DFT results

- breakdown of Mo(CH₂CHCH₂)₄* into Mo(CH₂CHCH₂)₃* and CH₂CHCH₂* on an Mo(110) surface carrying a preadsorbed H layer of 11.4 atoms per nm², periodic surface cell of 1.75 square nanometres: harmonic transition-state theory on rev-vdW-DF2 (remark: this method missed its lab check on clean surfaces' barriers; may be too fast, as any rise to the separated fragments isn't counted) log10(k1/s⁻¹), forward step, T = 200 °C 1.2, log10(k1/s⁻¹), forward step, T = 300 °C 3.3, log10(k1/s⁻¹), forward step, T = 400 °C 4.8
- the reaction IrCp(CO)2* + O* → Ir(cyclo[CCHCHCHCH])(CO)2* + OH* on Ir(100): harmonic transition-state theory on r²SCAN+rVV10//rev-vdW-DF2 (remark: the same calculation in rev-vdW-DF2 missed its lab check on barriers; an adsorbate's ring lies on the surface, and has nearly left its metal) log10 of the forward rate constant in s⁻¹ at 200 °C, per site at unit coverages -0.2, log10 of the forward rate constant in s⁻¹ at 300 °C, per site at unit coverages 2.1, log10 of the forward rate constant in s⁻¹ at 400 °C, per site at unit coverages 3.7, log₁₀(k_−1/s⁻¹), reverse step, per site with θ = 1 for each reacting adsorbate, T = 300 °C -4.8
- reaction Ru(cymene)(chd)* + O* → Ru(cyclo[C(CH(CH3)2)CHCHC(CH2)CHCH])(chd)* + OH* on Ru(0001) precovered with 5.0 O per nm², 1.59 nm² cell, chd: 1,3-cyclohexadiene, cymene: p-cymene: harmonic transition-state theory on RPBE//rev-vdW-DF2 (remark: may be too fast, as any rise to the separated fragments isn't counted) log10 of the forward rate constant in s⁻¹ at 200 °C, per site at unit coverages -9.7, log10 of the forward rate constant in s⁻¹ at 300 °C, per site at unit coverages -5.8, log10 of the forward rate constant in s⁻¹ at 400 °C, per site at unit coverages -3.1
- HCHO* → HCO* + H* on Rh(111) precovered with 9.9 CO/nm², periodic surface cell of 1.01 square nanometres: harmonic transition-state theory on optB88-vdW//rev-vdW-DF2 (remark: the same calculation in rev-vdW-DF2 missed its lab check on clean surfaces' barriers; the barrier may be too high, as the path starts above the reactants' lowest state) log10(k1/s⁻¹), forward step, T = 200 °C 6.1, log10(k1/s⁻¹), forward step, T = 300 °C 7.2, log10(k1/s⁻¹), forward step, T = 400 °C 7.9, log₁₀(k_−1/s⁻¹), reverse step, per site with θ = 1 for each reacting adsorbate, T = 300 °C 5.6